Calculated properties

Q: What does optB88-vdW on rev-vdW-DF2 geometries give for an ordered monolayer of the alkyne C6H10 (R-C≡CH → RCC* + ½ H2, R = butyl) on clean Co(0001) single-crystal surface (molecular coverage 5.44 nm⁻², 2 per periodic cell) (remark: not checked against measurements; uncertain by about 0.2 μB)?
A: The adsorption-induced change in the spin magnetic moment of the ferromagnetic slab is -1.8 μB per molecule.